DFT results

## Ba3HfFe2O9 (P-3m1), neutral vacant oxygen site (next to 2 Fe), 30 atoms/cell
DFT-r2SCAN results
average outward movement of the atoms coordinating the defect site: 0.205 Å
greatest distance moved by any host atom: 0.205 Å

## strontium molybdate(VI) (P21/c), vanadium replacing molybdenum, sublattice concentration 1/4
DFT-PBEsol results
theoretical maximum gap around the Fermi energy: 3.730 eV
theoretical energy separation between the highest filled and lowest empty states: 0.118 eV

## Hf3NbAl8 (Cm), Si substituting for Al (site 2 of 4), 1 in 24
WC results
remark: doubtful: it includes the strain energy of another functional's geometry
substitution energy E_sub: 0.3 eV

## Pd13Ag3 (Amm2), gold replacing palladium (site 5 of 7), sublattice concentration 1/26
SOGGA11 results
DOS within ~0.4 eV of EF: 1.399 states/eV per atom

## Y2NiAs2 (11-20) surface (P63/mmc), film thickness 4.0 Å
HSE03 results
EA: 3.3 eV

## HgGeSb2 (110) surface (I-42d), film thickness 4.5 Å
DFT-r2SCAN results
ionization potential: 5.0 eV

## SrIn2Bi (100) surface (Pmmn), film thickness 4.9 Å
DFT-HSE06 results
theoretical energy band gap: 0.0 eV

## LiCo6Ge6 (P6/mmm)
DFT-r2SCAN results
ΔEf: -0.1 eV per atom

## Ti2Zr2MoC5 (R3m), neutral vacant carbon site (site 5 of 5), 40 atoms/cell
DFT-PBEsol results
remark: doubtful: the average over energy may be far from the value at the Fermi level itself, and can even change the other way
DOS within ~0.4 eV of EF: 0.255 states/eV per atom

## Sr3Mg4La (P4/mmm)
DFT-PBEsol results
DOS within ~0.4 eV of EF: 0.949 states/eV per atom

## YFePdSi2 (100) surface (I-4m2), film thickness 11.8 Å
DFT (LDA) results
DOS within ~0.2 eV of EF: 0.716 states/eV per atom
spin polarization near EF: -7.07 %
maximum site-projected spin moment: 1.485 μB

## SrSnS3 (11-20) surface (R-3), film thickness 6.8 Å
r2SCAN+rVV10 results
specific surface energy: 0.4 J/m²

## Hf2GaC (11-20) surface (R-3m), film thickness 4.9 Å
rev-vdW-DF2 results
remark: doubtful: it includes the strain energy of another functional's geometry
specific surface energy: 2.7 J/m²

## nickel cobalt sulphide (I41/amd), iron replacing nickel, sublattice concentration 1/4
DFT-r2SCAN results
DOS within ~0.4 eV of EF: 0.568 states/eV per atom

## CdNiF4 (Cmmm)
PBEsol+DMFT results
theoretical energy band gap: 6.1 eV

## Hf2Mn3Ga (P63/mmc)
PBEsol+DMFT results
maximum dynamically screened moment of a d shell in the paramagnetic state: 0.630 μB
max. instantaneous d moment: 2.120 μB
effective mass enhancement: 1.645